Simulation summary

According to r2SCAN on r2SCAN+rVV10 geometries, a freestanding polar orthorhombic (Pmn2_1) HfO2 (110) slab with 5 cation layers (Miller indices referred to a 3.4 × 5.1 × 3.8 Å cell, 4 H2O adsorbed per 47 Å² surface cell on each side) (remark: the same calculation in r2SCAN+rVV10 missed its lab check) has a γ_surf (mean of both faces, relative to the crystal and free H2O at 0 K) of -0.39 J m⁻² and a ΔE per adsorbed H2O with respect to the clean film (negative when adsorption is favored) of -1.310 eV.
According to DD-r2SCAN, a vacancy of Be in wurtzite BeO (space group P63mc) (in its lowest form at each charge) (remark: not checked against measurements) has a lowest principal value of the elastic dipole tensor for q = -2, E_F = E_VBM (positive = expansive) of -1.3 eV, an elastic dipole P_mid (intermediate eigenvalue, positive for outward expansion of the crystal), charge -2, E_F = VBM of 12.4 eV and a P_max(q = -2, E_F = E_VBM), largest eigenvalue of the elastic dipole tensor (positive = expansion) of 12.4 eV.
According to r2SCAN+rVV10 on rescaled rev-vdW-DF2 geometries, substitutional C at the Zr site 4.3 Å below the Si-terminated ZrSi2(021) surface (axes c < a < b, C relaxes off the site) (remark: the same calculation in rev-vdW-DF2 missed its lab check on pure metals) has a C-on-Zr formation energy E_form (chemical potentials: gas-phase CH4 − 2 H2 for C, elemental solid for Zr) of 6.40 eV and a segregation energy relative to the equivalent site 4.6 Å below the surface (negative if this site is favored) of -0.46 eV.
At the detailed balance with unit sticking on rev-vdW-DF2 level, Al/Ir-terminated IrAl(110) with adsorbed cyclo-C(CHCH3)CHCHCHCH (remark: this method missed its lab check on binding energies) shows a base-10 logarithm of the desorption rate constant in s⁻¹ at 200 °C of -6.3, a base-10 logarithm of the desorption rate constant in s⁻¹ at 300 °C of -1.9 and a base-10 logarithm of the desorption rate constant in s⁻¹ at 400 °C of 1.1.